a-SiO2/a-InGaZnO4 stack (model 2), In atom (bonded to 1 N at 2.12 Å and 5 O at 2.13 to 2.31 Å; bonded to the added N; 1.8 Å into the amorphous InGaZnO4 from the interface) at N on O's site with added H (charge 0; 0.6 Å into the amorphous InGaZnO4 from the interface) in a stack | PBEsol ΔSCF on HSE06 geometries (remark: atoms' shifts narrowly missed their lab check; one small model of the interface) | defect-induced shift in the In 3d binding energy of the same atom: -0.09 eV | ΔEB^initial(In 3d) vs. the same atom without the defect: -0.04 eV | final-state (screening) contribution to the In 3d binding energy shift relative to the same atom in the defect-free structure: -0.05 eV
In-Ga-Zn oxide (amorphous, 4:1:1 metal atomic ratio), In atom (neighbours O at 2.06, 2.08, 2.09, 2.23 and 2.24 Å; nearest metal Zn at 3.21 Å; 2.33 Å from the defect) at an O vacancy (charge +2; the missing O was bonded to 2 In, 1 Ga and 1 Zn; nearest metals Ga at 2.3 Å, In at 2.3 Å, In at 2.5 Å, Zn at 2.7 Å and In at 3.6 Å) | HSE06 ΔSCF on r2SCAN geometries (remark: not checked against measurements; a learned potential made the glass; includes a lasting rearrangement of the glass; without the cell's charged background, about 0.2 eV higher per unit of positive charge) | In 3d XPS binding energy shift vs. the mean over In atoms in the defect-free film: 0.07 eV
amorphous InGaZnO4 (cooled at 3 K/ps), In atom (with a share of the trapped electrons; neighbours O at 2.21, 2.25, 2.28, 2.28 and 2.35 Å; nearest metal Ga at 2.81 Å; 1.78 Å from the defect) at an O vacancy (charge 0; the missing O was bonded to 2 In and 1 Ga; nearest metals Ga at 1.6 Å, In at 1.8 Å, In at 2.4 Å, Ga at 3.3 Å and Zn at 3.4 Å) | LAK ΔSCF on r2SCAN geometries (remark: not checked against measurements; a learned potential made the glass) | In 3d XPS binding energy shift vs. the mean over In atoms in the defect-free film: -0.25 eV
In-Ga-Zn oxide (amorphous, 3:1:1 metal atomic ratio), In atom (neighbours O at 2.13, 2.14, 2.17, 2.19, 2.29 and 2.37 Å; nearest metal In at 3.32 Å; 3.05 Å from the defect) at interstitial H (charge +1; as a hydroxyl; nearest metals Zn at 2.5 Å, In at 2.7 Å, Zn at 2.7 Å, In at 2.8 Å and Zn at 2.8 Å) | r2SCAN ΔSCF (remark: not checked against measurements; a learned potential made the glass; without the cell's charged background, about 0.2 eV higher per unit of positive charge) | In 3d XPS binding energy shift vs. the mean over In atoms in the defect-free film: 0.10 eV
In-Ga-Zn oxide (amorphous, 4:2:3 metal atomic ratio), In atom (with a share of the trapped electrons; neighbours O at 2.09, 2.16 and 2.33 Å; nearest metal Zn at 2.63 Å; 4.2 Å from the defect) at interstitial H (charge -1; as a hydroxyl; nearest metals Ga at 2.2 Å, Zn at 2.2 Å, Ga at 2.5 Å, Zn at 2.6 Å and In at 3.1 Å) | r2SCAN ΔSCF (remark: not checked against measurements; a learned potential made the glass; metals trap two of the electrons, and in HSE06 such forms are almost never as stable as charge +1; includes a lasting rearrangement of the glass; without the cell's charged background, about 0.2 eV higher per unit of positive charge) | In 3d XPS binding energy shift vs. the mean over In atoms in the defect-free film: 0.09 eV
amorphous In-Ga-Zn oxide (In:Ga:Zn = 2:1:2), In atom (with a share of the trapped electrons; neighbours O at 2.15, 2.19, 2.19 and 2.19 Å; nearest metal Zn at 2.76 Å; 1.76 Å from the defect) at an O vacancy (charge 0; the missing O was bonded to 1 In, 1 Ga and 1 Zn; nearest metals Zn at 1.7 Å, In at 1.8 Å, Ga at 2.4 Å, Zn at 2.9 Å and In at 3.2 Å) | LAK ΔSCF on r2SCAN geometries (remark: not checked against measurements; a learned potential made the glass) | In 3d XPS binding energy shift vs. the mean over In atoms in the defect-free film: -0.61 eV
In-Ga-Zn oxide (amorphous, 1:1:2 metal atomic ratio), In atom (with a share of the trapped electrons; neighbours O at 2.10, 2.20 and 2.21 Å; nearest metal In at 2.86 Å; 1.7 Å from the defect) at an O vacancy holding one H (charge -1; as H on metal; the missing O was bonded to 1 In, 1 Ga and 2 Zn; nearest metals In at 1.7 Å, In at 2.1 Å, Zn at 2.2 Å, Ga at 2.7 Å and Zn at 3.2 Å) | HSE06 ΔSCF on r2SCAN geometries (remark: not checked against measurements; a learned potential made the glass; metals trap two of the electrons, and in HSE06 such forms are almost never as stable as charge +1; includes a lasting rearrangement of the glass; without the cell's charged background, about 0.2 eV higher per unit of positive charge) | In 3d XPS binding energy shift vs. the mean over In atoms in the defect-free film: -0.18 eV
a-InZnO (In:Zn = 1:2), In atom (with a share of the trapped electrons; neighbours O at 2.14, 2.15 and 2.17 Å; nearest metal Zn at 2.63 Å; 1.3 Å from the defect) at an O vacancy (charge 0; the missing O was bonded to 1 In and 3 Zn; nearest metals In at 1.3 Å, Zn at 1.7 Å, Zn at 2.4 Å, Zn at 2.6 Å and Zn at 3.5 Å) | HSE06 ΔSCF on r2SCAN geometries (remark: not checked against measurements; a learned potential made the glass) | In 3d XPS binding energy shift vs. the mean over In atoms in the defect-free film: 0.27 eV
a-InGaO (In:Ga = 2:1), In atom (with a share of the trapped electrons; neighbours O at 2.09, 2.25, 2.35, 2.40, 2.42 and 2.46 Å; nearest metal In at 2.90 Å; 6.41 Å from the defect) at interstitial H (charge -1; as a hydroxyl; nearest metals Ga at 2.3 Å, In at 2.6 Å, Ga at 2.7 Å, In at 3.0 Å and Ga at 3.5 Å) | LAK ΔSCF on r2SCAN geometries (remark: not checked against measurements; a learned potential made the glass; it may ionize in a larger cell; metals trap two of the electrons, and in HSE06 such forms are almost never as stable as charge +1; includes a lasting rearrangement of the glass; without the cell's charged background, about 0.2 eV higher per unit of positive charge) | In 3d XPS binding energy shift vs. the mean over In atoms in the defect-free film: -0.62 eV
In-Ga-Zn oxide (amorphous, 1:3:2 metal atomic ratio), In atom (neighbours O at 2.05, 2.05, 2.11, 2.24 and 2.35 Å; nearest metal Zn at 3.17 Å), pristine, quenched model 4 | HSE06 ΔSCF on r2SCAN geometries (remark: not checked against measurements; a learned potential made the glass) | In 3d XPS binding energy shift vs. the mean over In atoms in the defect-free film: 0.09 eV
a-In2O3, In atom (with a share of the trapped electrons; neighbours O at 2.08, 2.13, 2.17 and 2.59 Å; nearest metal In at 2.89 Å; 1.43 Å from the defect) at an O vacancy holding one H (charge -1; as H on metal; the missing O was bonded to 3 In; nearest metals In at 1.4 Å, In at 1.9 Å, In at 2.3 Å, In at 3.1 Å and In at 3.8 Å) | HSE06 ΔSCF on r2SCAN geometries (remark: not checked against measurements; a learned potential made the glass; metals trap two of the electrons, and in HSE06 such forms are almost never as stable as charge +1; without the cell's charged background, about 0.2 eV higher per unit of positive charge) | In 3d XPS binding energy shift vs. the mean over In atoms in the defect-free film: -0.08 eV
InP, point defect In_i, charge +1, atom: In with 4 P at 2.69 to 2.70 Å and 6 In at 3.09 to 3.10 Å, part of the defect | r2SCAN ΔSCF (remark: such values missed their lab check, which had only other elements; one k-point can split like atoms by about 0.3 eV) | In 3d core-level shift relative to the perfect crystal: -0.07 eV | initial-state contribution to the In 3d core-level shift relative to the perfect crystal: 0.17 eV | final-state contribution to the In 3d core-level shift relative to the perfect crystal: -0.24 eV
amorphous In-Ga-Zn oxide (In:Ga:Zn = 10:1:1), In atom (with a share of the trapped electrons; neighbours O at 2.07, 2.11 and 2.13 Å; nearest metal In at 3.17 Å; 3.86 Å from the defect) at an O vacancy holding one H (charge -1; as H on metal; the missing O was bonded to 3 In; nearest metals In at 2.1 Å, In at 2.1 Å, In at 3.1 Å, In at 3.6 Å and Ga at 3.7 Å) | LAK ΔSCF on r2SCAN geometries (remark: not checked against measurements; a learned potential made the glass; it may ionize in a larger cell; metals trap two of the electrons, and in HSE06 such forms are almost never as stable as charge +1; includes a lasting rearrangement of the glass; without the cell's charged background, about 0.2 eV higher per unit of positive charge) | In 3d XPS binding energy shift vs. the mean over In atoms in the defect-free film: -1.10 eV
a-InGaO (In:Ga = 3:1), In atom (neighbours O at 2.08, 2.16, 2.22, 2.24 and 2.31 Å; H at 1.96 Å; nearest metal In at 3.04 Å; 1.96 Å from the defect) at an O vacancy holding one H (charge +1; as H on metal; the missing O was bonded to 3 In and 1 Ga; nearest metals In at 2.0 Å, In at 2.2 Å, In at 2.3 Å, Ga at 2.9 Å and In at 3.7 Å) | LAK ΔSCF on r2SCAN geometries (remark: not checked against measurements; a learned potential made the glass; without the cell's charged background, about 0.2 eV higher per unit of positive charge) | In 3d XPS binding energy shift vs. the mean over In atoms in the defect-free film: 0.14 eV
amorphous In-Ga-Zn oxide (In:Ga:Zn = 2:1:3), In atom (neighbours O at 1.99, 2.02, 2.12, 2.18 and 2.56 Å; nearest metal Zn at 3.20 Å; 2.36 Å from the defect) at an O vacancy (charge +2; the missing O was bonded to 1 In, 1 Ga and 2 Zn; nearest metals Zn at 2.1 Å, Zn at 2.1 Å, In at 2.4 Å, Ga at 2.6 Å and In at 3.0 Å) | LAK ΔSCF on r2SCAN geometries (remark: not checked against measurements; a learned potential made the glass; without the cell's charged background, about 0.2 eV higher per unit of positive charge) | In 3d XPS binding energy shift vs. the mean over In atoms in the defect-free film: -0.10 eV
a-InGaO (In:Ga = 1:5), In atom (with a share of the trapped electrons; neighbours O at 2.12, 2.17, 2.17 and 2.21 Å; nearest metal In at 2.84 Å; 3.59 Å from the defect) at interstitial H (charge -1; as a hydroxyl; nearest metals Ga at 2.6 Å, Ga at 2.6 Å, In at 2.8 Å, Ga at 3.1 Å and Ga at 3.1 Å) | HSE06 ΔSCF on r2SCAN geometries (remark: not checked against measurements; a learned potential made the glass; metals trap two of the electrons, and in HSE06 such forms are almost never as stable as charge +1; without the cell's charged background, about 0.2 eV higher per unit of positive charge) | In 3d XPS binding energy shift vs. the mean over In atoms in the defect-free film: -0.66 eV